DFT results

According to DFT-PBEsol, ordered ZnGa0.5Al1.5O4 (Cm) (+0.8% biaxial strain parallel to (100)) has a longest Ga–X distance (X = first-shell neighbor) of 2.025 Å and a strain perpendicular to the (100) plane of -0.543 %. According to DFT-PBEsol, Ga6AlAs6Sb (Cm) (-1.6% biaxial strain in the (001) plane) has a longest Ga–X distance (X = first-shell neighbor) of 2.611 Å and a strain perpendicular to the (001) plane of 1.264 %. At the DFT-PBEsol level, InGa5P3As3 (Pm) (-1.5% uniaxial strain along [100]) shows a longest Ga–X distance (X = first-shell neighbor) of 2.459 Å and a mean lateral strain ε_lat of 0.365 %. According to DFT-PBE, Sc2InAlGaN5 (Cm) (+3% biaxial strain in the (001) plane) has a longest Ga–X distance (X = first-shell neighbor) of 2.193 Å and a strain perpendicular to the (001) plane of -2.411 %. According to DFT-PBE, GaAl2N3 (Immm) (+2% biaxial strain in the (001) plane) has a longest Ga–X distance (X = first-shell neighbor) of 2.124 Å and a strain perpendicular to the (001) plane of -0.587 %. At the DFT-PBE level, InGaS3 (C2/m) (+1% biaxial strain parallel to (100)) shows a longest Ga–X distance (X = first-shell neighbor) of 2.359 Å and a strain perpendicular to the (100) plane of -1.679 %. According to DFT-PBE, Ga3Al3N5As (Cm) (+1% biaxial strain parallel to (001)) has a longest Ga–X distance (X = first-shell neighbor) of 2.067 Å and a strain perpendicular to the (001) plane of -0.776 %. According to DFT-PBE, GaAlO3 (Cm) (+0.8% biaxial strain in the (001) plane) has a longest Ga–X distance (X = first-shell neighbor) of 2.123 Å and a strain perpendicular to the (001) plane of -0.422 %. At the DFT-PBEsol level, CrGaF5 (Immm) (+4.5% biaxial strain parallel to (010)) shows a longest Ga–X distance (X = first-shell neighbor) of 1.990 Å and a strain perpendicular to the (010) plane of -2.235 %. According to DFT-PBEsol, ordered Ga0.75Al0.25As (Cm) (-1% biaxial strain parallel to (001)) has a longest Ga–X distance (X = first-shell neighbor) of 2.449 Å and a strain perpendicular to the (001) plane of 0.759 %. According to DFT-PBE, ordered In0.5Ga0.5N (Pmn21) has a longest Ga–X distance (X = first-shell neighbor) of 2.026 Å. According to DFT-PBE, Ga2TeSe (Fmmm) has a longest Ga–X distance (X = first-shell neighbor) of 3.421 Å.